* H-terminated Si(100)-(2×1) (one H per dimer atom), etch step (*O)2(*SiH)SiH + H2O2(g) → (*O)(*SiH)SiH(OH) + *OOH (H2O2 breaking the Si-O back bond; O inserted in two of its back bonds), 1.18 nm² cell: r²SCAN+rVV10 (remark: not checked against measurements) product energy relative to the separated reactants -0.39 eV
* a-InGaZnO (In:Ga:Zn = 2:1:1), Zn atom (neighbours O at 1.90, 1.91, 1.92 and 2.11 Å; nearest metal Zn at 2.89 Å), defect-free, quenched sample 7: r²SCAN ΔSCF (remark: not checked against measurements; a learned potential made the glass) XPS chemical shift ΔE_b of the Zn 2p level relative to its mean in the defect-free film -0.20 eV